DFT results

Co2 Cs1 O4 (I-4, #82) was studied in r2SCAN+U, where its energy of formation equals -1.2 eV/atom.

Within r2SCAN+rVV10, H2 K1 O7 Sc1 Si2 (P2_1, #4) is found to have an energy of formation of -2.7 eV/atom.

Ba1 C2 Re2 (I4/mmm, #139) was studied in r²SCAN, where its energy of formation equals 0.2 eV/atom.

Within r²SCAN, Cr3 Rb1 S5 (C2/m, #12) is found to have an energy of formation of -1.2 eV/atom.